Computed values

Formula & Space group & Case & Theory & Remark & Result \\
\hline
defect chalcopyrite CdGa$_{2}$Se$_{4}$ & - & (001)-plane biaxial strain: -1.5%, cell clamped out of plane & SevenNet-l3i5 (machine-learned potential) & - & strain energy E$_{s}$ 2.601 meV atom⁻¹; direction-averaged in-plane stress σ$_{ip}$ (positive for tension) -1.059 GPa \\
MgCrO2 & R-3m & - & DFT-LDA & not the ground state & mean atomic volume 8.8 A^3/atom \\
SiGe & Pmna & applied [100]–[010] shear of +1.5% & GFN1-xTB (tight binding) & - & strain energy E$_{s}$ 0.498 meV atom⁻¹; τ 0.458 GPa \\
Cu2O & Pn-3m & +1.5% uniaxial strain along [111] & DFT (PBEsol) & - & wavenumber of the lowest-lying optical phonon at the Brillouin zone centre (negative if imaginary) 61.89 1/cm \\
CoPdNi & I4mm & - & vdW-DF-C09 & - & net spin moment 0.92 μ_B/atom \\
Ga2AlInN2As2 & P3m1 & - & MACE-MPA-0 (machine-learned potential) & - & enthalpy of formation -0.13 eV atom⁻¹ \\
SnGePbSiO$_{8}$ & Imm2 & - & SevenNet-l3i5 (machine-learned potential) & - & Hill shear modulus 88.84 GPa; Young's modulus (Voigt–Reuss–Hill average) 228.5 GPa; VRH Poisson's ratio 0.286; longitudinal wave speed c$_{L}$ in a polycrystal 6.545 km s⁻¹; transverse elastic wave velocity in the polycrystal 3.582 km s⁻¹; θ$_{D}$ from elastic constants 533.3 K \\
GeWTe$_{8}$ & P422 & - & PET-MAD-S 1.6 (machine-learned potential) & - & enthalpy of formation 0.12 eV atom⁻¹ \\
Sr$_{2}$BiNbO$_{6}$ & I4/m & - & revTPSS & - & enthalpy of formation -2.41 eV atom⁻¹ \\
WMoS$_{4}$ & - & 2D form, biaxial strain ε$_{∥}$ = +1.5% & revPBE & - & E$_{vac}$ − E$_{VBM}$ 5.69 eV \\
Cu3V2Sb4 & P63/mmc & -2.25% uniaxial strain along [1-100] & r2SCAN meta-GGA & - & mean ε$_{trans}$ 0.621 % \\
MgHgZnS3 & P3m1 & - & WC & doubtful: it includes the strain energy of another functional's geometry & enthalpy of formation -0.65 eV atom⁻¹ \\